Computed values

According to r2SCAN, Ba2Sn3Ge2 (C2/m) has a closest Ge–Ge contact distance of 2.47 Å, a shortest Sn–Ge distance of 2.75 Å and a shortest Ba–Ge distance of 3.47 Å.